| formula | symmetry | functional | enthalpy of formation [eV/atom] |
|---|---|---|---|
| Nb2Ti3N5 | R-3m | MACE-MPA-0 (machine-learned potential) | -1.5 |